Calculations on Cu₃BSe₄ (space group I4̄2m) with r²SCAN (remark: metallic, and in good metals electrons carry most of the heat) yield a ratio of bulk modulus to shear modulus of 2.91, a longitudinal acoustic velocity of 4.62 km/s, a S-wave velocity VS of 2.25 km/s, a Debye sound velocity vD of 2.52 km/s, a Debye temp. of 284 K and a κL,min of 0.72 W m-1 K-1.
Calculations on CuAgAuGa intermetallic (space group F4̄3m) with r²SCAN (remark: metallic, and in good metals electrons carry most of the heat) yield a ratio of bulk modulus to shear modulus of 6.51, a longitudinal acoustic velocity of 3.61 km/s, a S-wave velocity VS of 1.29 km/s, a Debye sound velocity vD of 1.47 km/s, a Debye temp. of 176 K and a κL,min of 0.56 W m-1 K-1.
Calculations on Mg2Rh5ZnB2 (space group P4/mbm) with r²SCAN (remark: metallic, and in good metals electrons carry most of the heat) yield a ratio of bulk modulus to shear modulus of 2.07, a longitudinal acoustic velocity of 6.06 km/s, a S-wave velocity VS of 3.29 km/s, a Debye sound velocity vD of 3.67 km/s, a Debye temp. of 469 K and a κL,min of 1.3 W m-1 K-1.
Calculations on Pt₈SiB₂ (space group C2/m) with r²SCAN (remark: metallic, and in good metals electrons carry most of the heat) yield a ratio of bulk modulus to shear modulus of 4.67, a longitudinal acoustic velocity of 3.98 km/s, a S-wave velocity VS of 1.63 km/s, a Debye sound velocity vD of 1.84 km/s, a Debye temp. of 226 K and a κL,min of 0.69 W m-1 K-1.
With r²SCAN, we obtain for LiPrSn intermetallic (space group P6₃mc) (remark: metallic, and in good metals electrons carry most of the heat) a ratio of bulk modulus to shear modulus of 1.25, a longitudinal acoustic velocity of 4.29 km/s, a S-wave velocity VS of 2.67 km/s, a Debye sound velocity vD of 2.94 km/s, a Debye temp. of 296 K and a κL,min of 0.61 W m-1 K-1.
Calculations on La8As3TeSe4 (space group R-3m) with r2SCAN+rVV10 (remark: metallic, and in good metals electrons carry most of the heat) yield a ratio of bulk modulus to shear modulus of 1.81, a longitudinal acoustic velocity of 4.43 km/s, a S-wave velocity VS of 2.50 km/s, a Debye sound velocity vD of 2.78 km/s, a Debye temp. of 268 K and a κL,min of 0.55 W m-1 K-1.
With r²SCAN, we obtain for Ni₂CoAl intermetallic (space group I4/mmm) (remark: metallic, and in good metals electrons carry most of the heat) a ratio of bulk modulus to shear modulus of 2.31, a longitudinal acoustic velocity of 6.31 km/s, a S-wave velocity VS of 3.30 km/s, a Debye sound velocity vD of 3.70 km/s, a Debye temp. of 492 K and a κL,min of 1.4 W m-1 K-1.
With r²SCAN, we obtain for SmZn2Al2 (space group I4/mmm) (remark: metallic, and in good metals electrons carry most of the heat) a ratio of bulk modulus to shear modulus of 1.54, a longitudinal acoustic velocity of 5.23 km/s, a S-wave velocity VS of 3.09 km/s, a Debye sound velocity vD of 3.42 km/s, a Debye temp. of 384 K and a κL,min of 0.90 W m-1 K-1.
With r2SCAN+rVV10, we obtain for YAg3Sc2Te6 (space group C2/m) a ratio of bulk modulus to shear modulus of 3.10, a longitudinal acoustic velocity of 3.56 km/s, a S-wave velocity VS of 1.69 km/s, a Debye sound velocity vD of 1.90 km/s, a Debye temp. of 188 K and a κL,min of 0.43 W m-1 K-1.
With r²SCAN, we obtain for Ag4Zn2Ga (space group Cmmm) (remark: metallic, and in good metals electrons carry most of the heat) a ratio of bulk modulus to shear modulus of 3.23, a longitudinal acoustic velocity of 3.84 km/s, a S-wave velocity VS of 1.80 km/s, a Debye sound velocity vD of 2.02 km/s, a Debye temp. of 234 K and a κL,min of 0.62 W m-1 K-1.
With r²SCAN, we obtain for Pt2MnSi (space group Cmcm) (remark: metallic, and in good metals electrons carry most of the heat) a ratio of bulk modulus to shear modulus of 2.84, a longitudinal acoustic velocity of 4.54 km/s, a S-wave velocity VS of 2.22 km/s, a Debye sound velocity vD of 2.50 km/s, a Debye temp. of 302 K and a κL,min of 0.83 W m-1 K-1.
With r2SCAN+rVV10, we obtain for strontium antimonide (SrSb₃) (space group C2/m) a ratio of bulk modulus to shear modulus of 1.67, a longitudinal acoustic velocity of 3.21 km/s, a S-wave velocity VS of 1.85 km/s, a Debye sound velocity vD of 2.06 km/s, a Debye temp. of 193 K and a κL,min of 0.38 W m-1 K-1.
Calculations on hafnium zirconium nickel silicide (HfZrNiSi₂) (space group C2/m) with r²SCAN (remark: metallic, and in good metals electrons carry most of the heat) yield a ratio of bulk modulus to shear modulus of 1.89, a longitudinal acoustic velocity of 5.97 km/s, a S-wave velocity VS of 3.32 km/s, a Debye sound velocity vD of 3.70 km/s, a Debye temp. of 440 K and a κL,min of 1.1 W m-1 K-1.
Calculations on bismuth magnesium platinum oxide (BiMgPtO₆) (space group P4₂nm) with r²SCAN yield a ratio of bulk modulus to shear modulus of 2.35, a longitudinal acoustic velocity of 5.64 km/s, a S-wave velocity VS of 2.94 km/s, a Debye sound velocity vD of 3.29 km/s, a Debye temp. of 430 K and a κL,min of 1.2 W m-1 K-1.
With r²SCAN, we obtain for La₅YMg₆ intermetallic (space group Cmmm) (remark: metallic, and in good metals electrons carry most of the heat) a ratio of bulk modulus to shear modulus of 1.70, a longitudinal acoustic velocity of 3.88 km/s, a S-wave velocity VS of 2.23 km/s, a Debye sound velocity vD of 2.48 km/s, a Debye temp. of 235 K and a κL,min of 0.47 W m-1 K-1.
With r²SCAN, we obtain for Mg₂OS (space group Pmmn) a ratio of bulk modulus to shear modulus of 1.57, a longitudinal acoustic velocity of 8.00 km/s, a S-wave velocity VS of 4.70 km/s, a Debye sound velocity vD of 5.21 km/s, a Debye temp. of 646 K and a κL,min of 1.7 W m-1 K-1.